DFT results

| crystal | space group | system | theory | remark | electron effective mass m* [m₀] |
|---|---|---|---|---|---|
| monoclinic HfS3 | P21/m | atomically thin sheet, 1-layer slab | PBE+D3(BJ) | - | 0.42 |
| VNbO5 | P2/m | - | DFT-PBEsol | - | 1.23 |
| rhombohedral Hf2ZrS6 | R-3 | atomically thin sheet, 1-layer slab | DFT (LDA) | - | 0.40 |
| Ba2Sc4HfZrO12 | Pm | - | DFT-PBEsol | - | 1.38 |
| rhombohedral GeSb2Se2Te2 | R3m | - | r2SCAN+rVV10 | doubtful | 0.14 |
| CsRbPtCl3Br3 | R3m | - | r2SCAN+D3(BJ) | - | 0.81 |
| CsRb3F4 | Pm-3m | - | AM05 | - | 0.46 |
| Cs2Ag4Cl4IBr | Pm | - | DFT-PBEsol | - | 0.45 |
| orthorhombic Sb2SeSI2 | Pmc21 | - | GLLB-SC | - | 0.36 |
| trigonal TiSn2SiO8 | P3m1 | - | optB88-vdW | - | 0.73 |
| triclinic Pd3PtSe4S4 | P-1 | - | DFT-PBE | doubtful: it relaxed to a cell whose proportions differ from the given one's by over 8% | 0.60 |
| rhombohedral MgIn2Se4 | R-3m | - | DFT (r2SCAN) | - | 0.13 |
| WMoTe4 | C2/m | sheet, 1 layer | DFT (LDA) | - | 0.44 |
| rhombohedral Mg2SiGeO6 | R3 | - | DFT (LDA) | - | 0.43 |
| cubic MgZnAl4S8 | F-43m | - | DFT-PBE | - | 0.42 |
| monoclinic CsRbLu2Se4 | C2/m | - | DFT-PBE | doubtful | 0.48 |
| monoclinic CaMgH4 | P21/m | - | DFT (LDA) | - | 0.72 |
| monoclinic W2S3Se | Cm | atomically thin sheet, 2-layer | r2SCAN+rVV10 | doubtful | 0.44 |
| orthorhombic ZrHf2GeO8 | Pmm2 | - | revPBE | - | 0.73 |
| trigonal Mg3CdO4 | P3m1 | - | AM05 | - | 0.30 |
| monoclinic Al7InGa2As4Sb6 | Pm | - | DFT (r2SCAN) | - | 0.10 |
| Al4ZrTiO10 | Amm2 | - | DFT (LDA) | - | 3.64 |
| PbCd5Se3S2Te | Cm | - | DFT-PBE | - | 0.26 |
| trigonal WSSe | P-3m1 | atomically thin sheet, 4-layer | optB88-vdW | - | 0.58 |